trigonal In$_2$Mg$_2$SeS$_4$ [P-3m1] was studied in r2SCAN+rVV10, where its ΔE(VB1–VB2) equals 0.00 eV.